DFT results

[DFT (r2SCAN)] GdNaO8Se2 (#2): m_h at 21° to the (001) plane normal = 3.7 mₑ, hole mass m_h at 15 degrees from [111] = 6.7 mₑ, hole mass m_h at 13 degrees from [1−10] = 46 mₑ
[r2SCAN+rVV10] BaCuLaSe3 (#62): b-axis hole effective mass = 1.0 mₑ, m_h* (∥ c) = 1.4 mₑ, m*_h,a = 2.0 mₑ
[r2SCAN+rVV10] Gd2S2Te (#164): hole effective mass in the ab plane = 0.62 mₑ, m_h* (∥ c) = 0.44 mₑ
[r2SCAN+rVV10] BaBr6CdK2 (#146): hole effective mass in the ab plane = 10 mₑ, m_h* (∥ c) = 5.6 mₑ
[DFT (r2SCAN)] YCu2O4 (C2/c): b-axis hole effective mass = 3.6 mₑ, effective hole mass m_h along the reciprocal axis a* = 4.9 mₑ, m_h* (∥ c) = 11 mₑ
[DFT (r2SCAN)] BeGeO4Rb2 (#70): m*_h,a = 2.3 mₑ, b-axis hole effective mass = 11 mₑ
[DFT (r2SCAN)] Mo2O8PrTl (#126): hole effective mass in the ab plane = 1.8 mₑ, m_h* (∥ c) = 9.1 mₑ
[DFT (r2SCAN)] B2CdF8 (#15): hole mass m_h at 14 degrees from [10−1] = 8.8 mₑ, b-axis hole effective mass = 48 mₑ
[r2SCAN+rVV10] C4H7N5O2 (#14): m_h* (7° from a*) = 4.1 mₑ, b-axis hole effective mass = 9.1 mₑ, hole effective mass at 7° from the c axis = 28 mₑ
[DFT (r2SCAN)] Cs2CaNb2O7 (I4/mmm): hole effective mass in the ab plane = 2.1 mₑ
[DFT (r2SCAN)] Ba2CuO6U (#87): hole effective mass in the ab plane = 0.97 mₑ
[r2SCAN+U+rVV10] Cl6CoK2Pb (#2): hole mass m_h at 16 degrees from [101] = 1.1 mₑ, hole effective mass at 13° from the b axis = 2.5 mₑ, hole mass m_h at 17 degrees from [11−1] = 21 mₑ
[r2SCAN+U] UGeO4 (I41/a): m_h* (∥ c) = 25 mₑ
[r2SCAN+rVV10] C10H16B2N2O2 (C2/c): hole effective mass at 6° from the c axis = 3.9 mₑ, m_h* (6° from a*) = 15 mₑ, b-axis hole effective mass = 17 mₑ
[r2SCAN+rVV10] β-Al2Te3 (P21/c): hole effective mass at 4° from the a axis = 0.60 mₑ, b-axis hole effective mass = 6.7 mₑ, m_h at 4° to the (001) plane normal = 8.7 mₑ
[r2SCAN+U+rVV10] CoF3O (#12): b-axis hole effective mass = 4.7 mₑ